First-principles data

At the r²SCAN fit to orders level, trigonal Hf3NbMn8 [P3m1, trigonal] (transition: Néel) shows a Weiss constant from a fit to ordered spin states of -823 K.